Calculated properties

Compound  Method  Remark  Ru–Br internuclear separation for the new bond in the first-listed product [Å]  Ru-Br Mayer BO (bond formed, product 1)  First product's Hirshfeld charge on ruthenium [e]
the gas-phase protolysis RuCl4 + HBr → RuBrCl3 + HCl  ωB97X-D3(BJ)  a ground state's spin is unsure  2.30  1.14  0.48